DFT results

Task: estimate the DLPNO-CCSD(T)/CBS//B3LYP-D4 plus ωB97M-V/SMD solvation result for the aqueous cleavage of the Si-Si bond of Si(SiH3)(NH2)(OH)-SiH3 (a cluster model of silicon with nitrogen) by OH⁻ (microsolvated by 3 extra waters, 1 mol/L etchant, associative route) (remark: this method missed its lab check).
Answer: Gibbs energy of the product complex relative to the separated reactants (25 °C) -109.3 kJ/mol

Task: estimate the ωB97M-V/C-PCM//B3LYP-D4 result for the aqueous cleavage of the Si-Si bond of SiH2(SiH3)-SiH3 (a cluster model of silicon) by water (helped by NH3) (3 further explicit waters, etchant at 1 mol/L, associative path) (remark: this method missed its lab check).
Answer: Gibbs energy of the product complex relative to the separated reactants (25 °C) -33.3 kJ/mol

Task: estimate the r2SCAN-D4/SMD//B3LYP-D4 result for Y-O bond breaking by HF(aq) in Y2O3 modeled as an YCl2(H2O)-OY(OH)2(H2O) cluster (3 additional explicit H₂O, etchant at 1 mol L⁻¹, path starting with binding of the new group at the metal center) (remark: this method missed its lab check; includes the metal's uptake of water; the metal may hold too few waters; forms with a further bridge, which can be much lower, were left out).
Answer: Gibbs energy of the product complex relative to the separated reactants (25 °C) -95.9 kJ/mol

Task: estimate the LC-ωPBE-D3(BJ)/SMD//B3LYP-D4 result for the aqueous cleavage of the Ga-O bond of Ga(OH)2(H2O)-OSi(OH)3 (a cluster model of a silicate of Ga) by F⁻ (3 further explicit waters, etchant at 1 mol/L, a path on which the metal first binds the new group) (remark: this method missed its lab check; includes the metal's uptake of water; the metal may hold too few waters; forms with a further bridge, which can be much lower, were left out).
Answer: Gibbs energy of the product complex relative to the separated reactants (25 °C) -9.6 kJ/mol

Task: estimate the ωB97M-V/SMD//B3LYP-D4 result for the wet-etch step in which aqueous Cl⁻ breaks the W-O bond of the WO3 cluster model WO2(OH)-OWO2OH (3 additional explicit H₂O, etchant at 1 mol L⁻¹, path starting with binding of the new group at the metal center) (remark: this method missed its lab check; includes the metal's uptake of water; the metal may hold too few waters; forms with a further bridge, which can be much lower, were left out).
Answer: Gibbs energy of the product complex relative to the separated reactants (25 °C) 7.0 kJ/mol

Q: What does r2SCAN-D4/SMD//B3LYP-D4 give for the aqueous cleavage of the Si-O bond of Si(OSiH3)(OH)2-OSiH3 (a cluster model of SiO2) by water (helped by HF) (3 further explicit waters, etchant at 1 mol/L, associative path) (remark: this method missed its lab check)?
A: The Gibbs energy of the product complex relative to the separated reactants (25 °C) is 30.2 kJ/mol.

Task: estimate the ωB97M-V/C-PCM//B3LYP-D4 result for the aqueous cleavage of the Si-N bond of Si(NH2)2-NH in the ring Si(NH2)2NH(SiH2NH)2 (a cluster model of silicon nitride) by F⁻ (microsolvated by 3 extra waters, 1 mol/L etchant, associative route) (remark: this method missed its lab check).
Answer: Gibbs energy of the product complex relative to the separated reactants (25 °C) -0.1 kJ/mol

Task: estimate the ωB97M-V/SMD//B3LYP-D4 result for the aqueous hydrolysis of the Si-O bond of Si(NHSiH3)2(OH)-OSiH3 (SiON cluster model) assisted by H3PO4 (microsolvated by 3 extra waters, 1 mol/L etchant, associative route) (remark: this method missed its lab check).
Answer: Gibbs energy of the product complex relative to the separated reactants (25 °C) 38.3 kJ/mol

Task: estimate the PBE0-D3(BJ)/SMD//B3LYP-D4 result for the splitting of Ge(OH)3-OGeH3 (GeO2 model cluster) at the Ge–O bond by H2O2 (its O–O bond remaining unbroken) under aqueous conditions (microsolvated by 3 extra waters, 1 mol/L etchant, associative route) (remark: this method missed its lab check).
Answer: Gibbs energy of the product complex relative to the separated reactants (25 °C) 34.2 kJ/mol

Q: What does PBE0-D3(BJ)/SMD//B3LYP-D4 give for OH⁻-induced Si–Si cleavage of SiH(SiH3)(OH)-SiH3 in water (cluster model for Si) (microsolvated by 3 extra waters, 1 mol/L etchant, associative route) (remark: this method missed its lab check)?
A: The Gibbs energy of the product complex relative to the separated reactants (25 °C) is -81.3 kJ/mol.

Q: What does r2SCAN-D4/SMD//B3LYP-D4 give for the aqueous cleavage of the Si-H bond of Si-H at a corner of a ten-atom cage cut from silicon and capped with H, as on a (111) face (a cluster model of silicon) by F⁻ (microsolvated by 3 extra waters, 1 mol/L etchant, associative route) (remark: this method missed its lab check)?
A: The Gibbs energy of the product complex relative to the separated reactants (25 °C) is -3.5 kJ/mol.

Task: estimate the LC-ωPBE-D3(BJ)/SMD//B3LYP-D4 result for Si-Si scission by F⁻(aq) (Si model cluster: Si(OH)3-SiH3) (microsolvated by 6 extra waters, 1 mol/L etchant, associative route) (remark: this method missed its lab check).
Answer: Gibbs energy of the product complex relative to the separated reactants (25 °C) -80.8 kJ/mol

Q: What does ωB97M-V/C-PCM//B3LYP-D4 give for the aqueous cleavage of the Si-O bond of Si(OH)3-OPO(OH)2 (a cluster model of phosphosilicate glass) by HF with H3O⁺ (3 additional explicit water molecules, 1 M preassociated etchant, associative pathway) (remark: this method missed its lab check)?
A: The Gibbs energy of the product complex relative to the separated reactants (25 °C) is -19.2 kJ/mol.

Task: estimate the LC-ωPBE-D3(BJ)/SMD//B3LYP-D4 result for the aqueous cleavage of the Si-Si bond of SiH-Si at a corner of a ten-atom cage cut from silicon and capped with H, as on a (111) face (a cluster model of silicon) by F⁻ (microsolvated by 3 extra waters, 1 mol/L etchant, associative route) (remark: this method missed its lab check).
Answer: Gibbs energy of the product complex relative to the separated reactants (25 °C) 17.2 kJ/mol

Q: What does r2SCAN-D4/SMD//B3LYP-D4 give for the reaction of the silicon oxynitride model cluster Si(OSiH3)3-NHSiH3 with aqueous HF2⁻ to break the Si–N bond (microsolvated by 3 extra waters, 1 mol/L etchant, associative route) (remark: this method missed its lab check)?
A: The Gibbs energy of the product complex relative to the separated reactants (25 °C) is -24.5 kJ/mol.

Task: estimate the ωB97M-V/C-PCM//B3LYP-D4 result for OH⁻-mediated Si–Sn bond scission in the SiGeSn model cluster SiH3-SnH3 in water (microsolvated by 3 extra waters, 1 mol/L etchant, associative route) (remark: this method missed its lab check; a structure keeps a stray imaginary mode).
Answer: Gibbs energy of the product complex relative to the separated reactants (25 °C) -56.7 kJ/mol

Q: What does DLPNO-CCSD(T)/CBS//B3LYP-D4 plus ωB97M-V/SMD solvation give for HF2⁻-mediated Si–Ge bond scission in the SiGe model cluster SiH2(OH)-GeH3 in water (microsolvated by 3 extra waters, 1 mol/L etchant, associative route) (remark: this method missed its lab check)?
A: The Gibbs energy of the product complex relative to the separated reactants (25 °C) is -92.8 kJ/mol.

Task: estimate the DLPNO-CCSD(T)/CBS//B3LYP-D4 plus ωB97M-V/SMD solvation result for the aqueous cleavage of the Si-N bond of SiF3-NH2 (a cluster model of silicon nitride) by acid hydrolysis with H3O⁺ (3 further explicit waters, etchant at 1 mol/L, associative path) (remark: this method missed its lab check; probably too high, as the hydronium must stay beside the bond).
Answer: Gibbs energy of the product complex relative to the separated reactants (25 °C) -51.0 kJ/mol

Q: What does PBE0-D3(BJ)/SMD//B3LYP-D4 give for the aqueous cleavage of the Sn-O bond of Sn(OH)3-OSn(OH)3 (a cluster model of SnO2) by F⁻ (4 further explicit waters, etchant at 1 mol/L, a path on which the metal first binds the new group) (remark: this method missed its lab check; includes the metal's uptake of water; the metal may hold too few waters; forms with a further bridge, which can be much lower, were left out)?
A: The Gibbs energy of the product complex relative to the separated reactants (25 °C) is -68.4 kJ/mol.

Task: estimate the ωB97M-V/SMD//B3LYP-D4 result for HF2⁻-mediated Y–O bond scission in the Y2O3 model cluster Y(OH)2(H2O)-OY(OH)2(H2O) in water (3 additional explicit H₂O, etchant at 1 mol L⁻¹, path starting with binding of the new group at the metal center) (remark: this method missed its lab check; includes the metal's uptake of water; the metal may hold too few waters; forms with a further bridge, which can be much lower, were left out).
Answer: Gibbs energy of the product complex relative to the separated reactants (25 °C) -91.5 kJ/mol

Q: What does r2SCAN-D4/SMD//B3LYP-D4 give for HF-induced splitting of VO(OH)2-OVO(OH)2 (V2O5 model cluster) at its V–O bond with H3O⁺ as co-reactant under aqueous conditions (3 more waters included explicitly, 1 mol dm⁻³ etchant with its components already associated, metal first takes up the new ligand) (remark: this method missed its lab check; includes the metal's uptake of water; the metal may hold too few waters; forms with a further bridge, which can be much lower, were left out)?
A: The Gibbs energy of the product complex relative to the separated reactants (25 °C) is 20.4 kJ/mol.

Task: estimate the ωB97M-V/SMD//B3LYP-D4 result for the cleavage by aqueous HF of the Ge–N bond in a Ge(OH)3-NHGe(OH)3 cluster modeling the oxidized surface of germanium nitride (microsolvated by 3 extra waters, 1 mol/L etchant, associative route) (remark: this method missed its lab check).
Answer: Gibbs energy of the product complex relative to the separated reactants (25 °C) -7.7 kJ/mol

Q: What does LC-ωPBE-D3(BJ)/SMD//B3LYP-D4 give for the splitting of the SiF2-Si bond by H2O at a (100)-type edge atom of a water-solvated ten-atom silicon cage with dangling bonds saturated by hydrogen (neat H₂O, associative path, 3 added explicit H₂O) (remark: this method missed its lab check)?
A: The Gibbs energy of the product complex relative to the separated reactants (25 °C) is -65.6 kJ/mol.

Q: What does PBE0-D3(BJ)/SMD//B3LYP-D4 give for OH⁻-induced splitting of the Si–O bond in the borosilicate glass model SiF3-OB(OH)2 under aqueous conditions (microsolvated by 3 extra waters, 1 mol/L etchant, associative route) (remark: this method missed its lab check)?
A: The Gibbs energy of the product complex relative to the separated reactants (25 °C) is -80.0 kJ/mol.